Simulation summary

We ran r²SCAN+rVV10 shifted to the HSE06 gap on PuCaCs2I6 (space group Fm-3m) and found that its long-wavelength refractive index is 1.93, its ε∞ is 3.73, its index of refraction at 589 nm is 1.91, its photon energy hν at the 1 per micron onset of direct absorption is 1.67 eV, its computed offset of the absorption onset above the band gap is 0.05 eV and its photon energy hν at the 10 per micron onset of direct absorption is 5.77 eV.